Calculated properties

formula & system & method & remark & result \\
\hline
5L WSe$_{2}$ (AbA BcB CbC BaB AcA) & site order: bottom to top, uppercase = anion & rev-vdW-DF2 & not checked against measurements; sensitive to the choice of valence shells & interlayer binding energy per van der Waals gap 22.63 meV/Å² \\
3-layer stack of α-In2Se3-type In2S3 (fourfold side down) in AbBcA BcCaB CaAbC stacking & site order: bottom to top, uppercase = anion & optB86b-vdW & not checked against measurements; rough, as the gap is nearly or fully closed; this method probably binds layers somewhat too strongly & interlayer binding energy per van der Waals gap 20.81 meV/Å² \\
polar α-In$_{2}$Se$_{3}$-type monolayer In$_{2}$Te$_{3}$ covered with a monolayer of PtSe$_{2}$ & 2×2 PtSe$_{2}$ on the octahedral side of a √3×√3 polar layer strained to match, 30° twist, P away from PtSe$_{2}$ & rev-vdW-DF2 & not checked against measurements; sensitive to the choice of valence shells & E$_{b}$ 15.56 meV/Å²; vertical distance between the nearest atomic planes of adjacent layers 3.310 Å \\
bilayer of α-In2Se3-type Ga2Te3 (fourfold side down) on α-In2Se3-type Ga2Te3 (fourfold side up) sliding from AcBbA BaAcB to AcBbA CbBaC stacking & site order: bottom to top, uppercase = anion & rev-vdW-DF2 & not checked against measurements; rough, as the gap is nearly or fully closed; a layer's own planes slip at some shifts, so it may keep its form only by symmetry; sensitive to the choice of valence shells & interlayer binding energy (in AcBbA CbBaC stacking) 16.69 meV/Å² \\
WSi$_{2}$N$_{4}$ homobilayer, layers parallel, sliding from AbBcBbA BcCaCcB into AbBcBbA CaAbAaC stacking & strain: -4% biaxial, stacking order: bottom → top, anions: uppercase & DFT (LDA) & not checked against measurements; the LDA lacks long-range dispersion & E$_{b}$ 8.84 meV/Å² \\
bilayer of GaSe-type Ga2SSe (Se-Ga-Ga-S from the bottom) on ZrS2 sliding from AbC AccA to AbC BaaB stacking & stacking listed bottom to top, anions in uppercase, layers strained to a common in-plane lattice constant & rev-vdW-DF2 & not checked against measurements; sensitive to the choice of valence shells & interlayer binding energy (in AbC AccA stacking) 17.90 meV/Å²; sliding barrier out of AbC AccA stacking 21.79 meV per unit cell; sliding energy barrier per unit area out of AbC AccA stacking 1.861 meV/Å²; interlayer sliding barrier for sliding away from AbC BaaB stacking 4.75 meV per unit cell; peak shear stress between the layers when sliding away from AbC AccA stacking 362 MPa \\
polar α-In$_{2}$Se$_{3}$-type monolayer Ga$_{2}$S$_{3}$ covered with a monolayer of HfS$_{2}$ & 1x1 on 1x1, misfit strain in the polar layer, its P away from HfS$_{2}$, 6-coordinate side at the interface & rev-vdW-DF2 & not checked against measurements; this method probably binds layers somewhat too strongly & E$_{b}$ 18.42 meV/Å² \\
monolayer GaS on a polar monolayer of CuBiP2S6 & √3×√3 on 1×1 cells, rotated by 30°, the polar layer strained to fit, the polar layer's dipole towards GaS, which lies on its side with the Cu & rev-vdW-DF2 & not checked against measurements; this method probably binds layers somewhat too strongly & E$_{b}$ 16.97 meV/Å² \\
5-layer MoSe$_{2}$ stacked AbA BcB CaC BcB CaC from bottom to top & site order: bottom to top, uppercase = anion & DFT (LDA) & not checked against measurements; the LDA lacks long-range dispersion & interlayer binding energy per van der Waals gap 12.86 meV/Å² \\
antiparallel CdCl$_{2}$/HfSe$_{2}$ heterobilayer (CdCl$_{2}$ on top) sliding from AbC AcB to AbC BaC stacking & stacking listed bottom to top, anions in uppercase, layers strained to a common in-plane lattice constant & rev-vdW-DF2 & not checked against measurements; sensitive to the choice of valence shells & E$_{bind}$ in the AbC AcB configuration 14.68 meV/Å²; activation energy for interlayer sliding from AbC AcB stacking 16.55 meV per unit cell; sliding barrier per area out of AbC AcB stacking 1.348 meV/Å²; activation energy for interlayer sliding from AbC BaC stacking 8.44 meV per unit cell; max. interlayer shear stress τ$_{max}$ leaving AbC AcB stacking order 288 MPa \\
SnSSe (S-Sn-Se from the bottom) on ZrS$_{2}$ bilayer sliding from AbC AbC to AbC BcA stacking & stacking listed bottom to top, anions in uppercase, layers strained to a common in-plane lattice constant & DFT (LDA) & not checked against measurements; the LDA lacks long-range dispersion & interlayer binding energy in AbC AbC stacking 12.12 meV/Å² \\
bilayer of α-In2Se3-type Al2Se3 (fourfold side down) sliding from AbBcA BaAcB to AbBcA CbBaC stacking & site order: bottom to top, uppercase = anion & rev-vdW-DF2 & not checked against measurements; rough, as the gap is nearly or fully closed; sensitive to the choice of valence shells & interlayer binding energy (in AbBcA BaAcB stacking) 16.94 meV/Å²; peak interlayer shear stress (out of AbBcA BaAcB stacking) 284 MPa \\
bilayer of GaSe-type GaInSe2 (Se-Ga-In-Se from the bottom) on GaSe-type GaInSe2 (Se-In-Ga-Se from the bottom) sliding from AbbA BaaB to AbbA CbbC stacking & site order: bottom to top, uppercase = anion & optB86b-vdW & not checked against measurements; sensitive to the choice of valence shells & interlayer binding energy (in AbbA CbbC stacking) 18.97 meV/Å²; interlayer sliding barrier from the AbbA CbbC stacking 23.07 meV per unit cell; sliding barrier per area (out of AbbA CbbC stacking) 1.758 meV/Å²; sliding barrier out of AbbA BaaB stacking 13.88 meV per unit cell; peak interlayer shear stress (out of AbbA CbbC stacking) 390 MPa \\
monolayer PtSe2 on a polar monolayer of CuInP2Se6 & √3×√3 on 1×1 cells, rotated by 30°, the polar layer strained to fit, the polar layer's dipole towards PtSe2, which lies on its side with the Cu & rev-vdW-DF2 & not checked against measurements; sensitive to the choice of valence shells & E$_{b}$ 20.17 meV/Å²; vertical distance between the nearest atomic planes of adjacent layers 3.010 Å \\
a parallel bilayer of GaS sliding from AbbA BccB to AbbA CaaC stacking & at +4% biaxial strain, sites lettered from the bottom, anions in capitals & DFT (LDA) & not checked against measurements; the LDA lacks long-range dispersion & E$_{b}$ 9.20 meV/Å² \\
stack of α-In2Se3 (fourfold side down), α-In2Se3 (fourfold side up) and α-In2Se3 (fourfold side down) (bottom to top) in AbBcA CaBbC AbBcA stacking & site order: bottom to top, uppercase = anion & optB86b-vdW & not checked against measurements; sensitive to the choice of valence shells & interlayer binding energy per van der Waals gap 19.29 meV/Å² \\
5-layer stack of H-MoTe2 in AbA BcB CaC BcB CaC stacking & site order: bottom to top, uppercase = anion & DFT (LDA) & not checked against measurements; the LDA lacks long-range dispersion & interlayer binding energy per van der Waals gap 13.63 meV/Å² \\
MoSi$_{2}$N$_{4}$ homobilayer, layers parallel, sliding from AbBcBbA BcCaCcB into AbBcBbA CaAbAaC stacking & strain: -2% biaxial, stacking order: bottom → top, anions: uppercase & optB86b-vdW & not checked against measurements; this method probably binds layers somewhat too strongly & E$_{b}$ 26.83 meV/Å²; interlayer sliding barrier 9.79 meV per unit cell; energy barrier per unit area for interlayer sliding 1.397 meV/Å² \\
antiparallel bilayer of GaSe-type AlS sliding from AbbA BaaB to AbbA CbbC stacking & site order: bottom to top, uppercase = anion & rev-vdW-DF2 & not checked against measurements; this method probably binds layers somewhat too strongly & interlayer binding energy (in AbbA BaaB stacking) 16.67 meV/Å²; sliding barrier out of AbbA BaaB stacking 12.63 meV per unit cell; sliding barrier per area (out of AbbA BaaB stacking) 1.146 meV/Å²; interlayer sliding barrier from the AbbA CbbC stacking 11.13 meV per unit cell \\
stack of MoS2, MoS2 and WS2 (bottom to top) in AbA CaC BcB stacking & stacking listed bottom to top, anions in uppercase, layers strained to a common in-plane lattice constant & rev-vdW-DF2 & not checked against measurements; this method probably binds layers somewhat too strongly & interlayer binding energy per van der Waals gap 22.63 meV/Å² \\
180°-rotated stack of monolayer SnS$_{2}$ on monolayer GaS sliding from AbbA BaC registry to AbbA CbA registry & stacking listed bottom to top, anions in uppercase, layers strained to a common in-plane lattice constant & optB86b-vdW & not checked against measurements; this method probably binds layers somewhat too strongly & interlayer binding energy (in AbbA CbA stacking) 19.57 meV/Å²; barrier to slide out of AbbA CbA stacking 16.56 meV per unit cell; sliding barrier per area (out of AbbA CbA stacking) 1.453 meV/Å²; ΔE$_{slide}$ out of AbbA BaC stacking 13.66 meV per unit cell \\
a parallel bilayer of CdI2-type ZnBr2 on SnS2 sliding from AbC AbC to AbC BcA stacking & sites lettered from the bottom, anions in capitals, strained to a common lattice & rev-vdW-DF2 & not checked against measurements; sensitive to the choice of valence shells & interlayer binding energy in AbC AbC stacking 15.00 meV/Å²; ΔE$_{slide}$ out of AbC AbC stacking 16.32 meV per unit cell; energy barrier per unit area for interlayer sliding away from AbC AbC stacking 1.375 meV/Å²; sliding barrier relative to AbC BcA stacking 9.81 meV per unit cell; peak interlayer shear stress out of AbC AbC stacking 296 MPa \\
5-layer WS$_{2}$ (AbA/CaC/BcB/CaC/AbA stacking) & site order: bottom to top, uppercase = anion & rev-vdW-DF2 & not checked against measurements; this method probably binds layers somewhat too strongly & interlayer binding energy per van der Waals gap 22.54 meV/Å² \\
a parallel bilayer of H-WTe2 on ZrS2 sliding from AbC AbA to AbC BcB stacking & sites lettered from the bottom, anions in capitals, strained to a common lattice & DFT (LDA) & not checked against measurements; rough, as the gap is nearly or fully closed; the LDA lacks long-range dispersion & interlayer binding energy (in AbC AbA stacking) 16.51 meV/Å² \\